We ran HSE on a Li_Al-Be_Al pair in aluminum nitride (remark: another spin is within 0.1 eV) and found that its total magnetic moment in charge state +1 is 2 μB and its total magnetic moment in charge state 0 is 3 μB.